* bare amorphous HfO2, tricarbonyl(2,3-dimethylbutadiene)ruthenium adsorbed, 1.19 nm² cell: transition-state theory on HSE06-D3(BJ)//r2SCAN+rVV10 (remark: not checked against measurements; one patch of a glass that a learned potential made) Arrhenius activation energy of molecular desorption (250 °C) 1.25 eV, log10 of the rate constant of molecular desorption in s⁻¹ (150 °C) 3.8, log10 of the rate constant of molecular desorption in s⁻¹ (250 °C) 6.7, log10 of the rate constant of molecular desorption in s⁻¹ (350 °C) 8.6, log10 of the rate constant of molecular desorption in s⁻¹ (450 °C) 10.0
* model Ru native oxide: disordered RuO2 overlayer on Ru(0001), 3.8 OH per nm², dimethylbis(methylcyclopentadienyl)hafnium adsorbed, surface cell area 1.57 nm²: transition-state theory on rev-vdW-DF2//r2SCAN+rVV10 (remark: not checked against measurements; its electronic state is in doubt; one patch of a glass that a learned potential made) Arrhenius activation energy of molecular desorption (250 °C) 0.95 eV, log10 of the rate constant of molecular desorption in s⁻¹ (150 °C) 8.2, log10 of the rate constant of molecular desorption in s⁻¹ (250 °C) 10.4, log10 of the rate constant of molecular desorption in s⁻¹ (350 °C) 11.9, log10 of the rate constant of molecular desorption in s⁻¹ (450 °C) 12.9